Calculated properties

[PBEsol] Pt5Al (P4/mmm, #123): E_form = -0.39 eV/atom